Computed values

| compound | symmetry | system | functional | remark | directionally averaged lattice contribution to the thermal conductivity at 300 K (MLFF + BTE) [W/m·K] | maximum directional lattice thermal conductivity κ<sub>lat</sub> at T = 300 K (BTE with MLIP force constants) [W/m·K] | lattice thermal conductivity along the least conductive direction at 300 K (BTE, machine-learned potential) [W/m·K] | ratio of largest to smallest principal lattice thermal conductivity at 300 K from the phonon Boltzmann equation with a machine-learnt potential | average lattice thermal conductivity without isotope scattering at 300 K from the Boltzmann transport equation with a machine-learned interatomic potential [W/m·K] | lattice thermal conductivity along the a axis at 300 K from the Boltzmann transport equation with a machine learning interatomic potential [W/m·K] |
|---|---|---|---|---|---|---|---|---|---|---|
| Ti<sub>2</sub>Co<sub>3</sub>CuGa<sub>2</sub> | P4<sub>2</sub>/mcm, tetragonal | temperature: 300 | Boltzmann equation in PET-OMat, on a structure that the potential relaxed and DFT didn't | without scattering by electrons or spins; metallic, and in good metals electrons carry most of the heat; the lattice part leaves out scattering by electrons, so may be too high | 10.18 | 11.25 | 9.64 | 1.17 | 10.32 | 9.64 |